Computed values

At the HSE06 hybrid DFT level, CsHg2GaSe4 (space group #23) shows a calculated minimum direct energy gap of 2.378 eV.
According to HSE06 hybrid DFT, the (100) surface of Pd8Al2Sb (space group C2/m) (19.8 Å film) has a workfunction of 4.5 eV.
According to DFT (PBEsol), a S_C center in V3C (space group #63) (1 of 6 replaced) has a DOS within ~0.4 eV of EF of 0.568 states/eV per atom.
At the DFT (PBEsol) level, PdCrO4 (space group #65) (remark: without LO-TO splitting) shows an ω_max(Γ) of 671 cm-1.
At the HSE06 hybrid DFT level, the (100) surface of BaPt2GeBi (space group P21/m) (9.5 Å film) shows a workfunction of 3.5 eV.
At the HSE06 hybrid DFT level, the (10-11) surface of 4H-Ge (space group P63/mmc) (10.9 Å film, hydrogen-capped) shows a calculated bandgap energy of 1.4 eV.
According to MS-B86bl, a neutral v_Mg center in Mg2Pt5Sb (space group #55) (relative to the pure elements, supercell of 32 atoms) (remark: doubtful: it includes the strain energy of another functional's geometry) has an E_f of 2.3 eV.
According to DFT (PBEsol), a neutral Y vacancy in YAuSi (space group P63/mmc) (24-atom cell, from the pure elements) has an E_f of 4.2 eV.
At the HSEsol level, Ag2Al2SSe3 (space group #5) shows a strong-absorption edge at α = 10 × 10⁴ cm⁻¹ of 3.855 eV, an optical reflectance for 589 nm light of 19.04 %, a refractive index at 589 nm of 2.548, an extinction coefficient at 589 nm of 0.000, a refractive index at 193 nm of 2.375 and an extinction coefficient at 193 nm of 1.470.
At the PET-OMAD-S (machine-learned potential) level, a (100)-oriented surface of VCoGe (space group #62) (thickness t = 11.9 Å) shows an E_surf of 2.3 J/m2.
At the mBEEF level, a (001)-oriented surface of Pt3Sn4 (space group #12) (thickness t = 10.8 Å) shows a workfunction of 4.7 eV.
At the DFT (PBEsol) level, a (010)-oriented surface of MnFeS3 (space group #11) (thickness t = 4.8 Å) (remark: doubtful) shows a workfunction of 5.2 eV.
At the DFT-LDA level, a neutral vanadium-on-tantalum antisite defect (site 1 of 2) in VTa2NbC4 (space group #119) (32-atom host supercell) shows a DOS within ~0.4 eV of EF of 0.430 states/eV per atom.
At the optB88-vdW level, the (010) surface of InMnF3 (space group Ama2) (13.5 Å film) (remark: not the ground state) shows a largest local spin magnetic moment μ_spin of 4.603 Bohr magnetons.
According to HSE06 hybrid DFT, La4N2O (space group #166) has a calculated bandgap energy of 0.0 eV.
According to HSE06 hybrid DFT, a neutral v_Sc center in LaSc2O4 (space group #227) (relative to the pure elements, supercell of 56 atoms) (remark: doubtful: it includes the strain energy of another functional's geometry) has an E_f of -0.5 eV.
At the rev-vdW-DF2 level, a 2D form of IrNiSe4 (space group #12) (1 monolayer) shows a DOS within ~0.2 eV of EF of 0.596 states/eV per atom.
At the DFT (PBEsol) level, a (010)-oriented surface of KTl2Br3 (space group #71) (thickness t = 6.5 Å) shows a calculated minimum direct energy gap of 3.155 eV.
At the rev-vdW-DF2 level, a neutral Ag-on-Pd antisite (site 2 of 4) in NbPd9Ag2 (space group P4/mmm) (24-atom cell, from the pure elements) (remark: doubtful: it includes the strain energy of another functional's geometry) shows an E_f of -0.1 eV.
According to r2SCAN meta-GGA, a neutral Zn_Cr center in Cr4AgZnS8 (space group #119) (28-atom host supercell) has a DOS within ~0.4 eV of EF of 0.349 states/eV per atom, a spin polarisation in the vicinity of the Fermi level of 67.55 %, a M_tot per cell of 18.11 Bohr magnetons and a largest local spin magnetic moment μ_spin of 2.965 Bohr magnetons.
According to PET-OMat-S (machine-learned potential), a Pd_Hf center in Hf2Ge (space group #140) (1 of 16 replaced) has a substitution energy E_sub of 1.4 eV.
At the HSEsol level, the (101) surface of V3Cr2Ru (space group P4/mmm) (5.5 Å film) shows a calculated bandgap energy of 0.0 eV.
According to rVV10, a Fe_Ag center in AgNCO (space group #63) (1 of 8 replaced) has a M_tot per cell of 3 Bohr magnetons and a largest local spin magnetic moment μ_spin of 2.703 Bohr magnetons.
According to DFT (PBEsol), Rb substituting for Cs (8-fold site) in Cs3MnH5 (space group I4/mcm) (1 in 12) has a M_tot per cell of 20 Bohr magnetons and a largest local spin magnetic moment μ_spin of 3.461 Bohr magnetons.